First-principles data

When Pt3Cu (R-3m, #166) is calculated with HSE, the density of states within about 0.2 eV of the Fermi level is 0.787 states/eV per atom and the mean Fermi velocity is 5.638 10⁵ m/s.